Simulation summary

We ran r²SCAN on r²SCAN+rVV10 geometries on reacted BCl3 (split into CH3BCl2 (with CH3 from the slab, with no bond to the surface) and Cl (on Si)) on amorphous SiO2 with 4.1 Si-CH3 per nm² (coverage 0.69 per nm²) (remark: one small patch, and a learned potential made the glass; other products may be lower) and found that its adsorption-induced vacuum level shift ΔE_vac (relative to the surface without adsorbate) is 0.37 eV.